LiAg2PCl6 (R3) was studied in HSE06+D3, where its calculated band gap equals 4.5 eV.

Within PBEsol+SOC, NpGe3 (P4/mmm) is found to have a magnetic moment of 0.0 μB/atom.

Within DFT-r2SCAN, rock salt ScP is found to have a bulk modulus of 102 GPa.

Ba$_{4}$Sr$_{3}$MgGe$_{4}$ (Pm) was studied in DFT-PBEsol, where its formation energy equals -0.5 eV/atom.

Within DFT-PBEsol, CaTa2O6 (P4/mmm) (on the lattice of SrTa2O6) is found to have a bulk modulus of 195 GPa.

Within DFT-HSE06, Cs$_{2}$CuH$_{4}$ (I4/mmm) (remark: doubtful) is found to have a calculated band gap of 0.3 eV.

CsCN (Cc) (at a pressure of 0.5 GPa) was studied in SOGGA, where its calculated band gap equals 4.8 eV.

Within DFT-r2SCAN, Ga$_{3}$Al$_{5}$N$_{7}$P (P3m1) is found to have a formation energy of -1.1 eV/atom.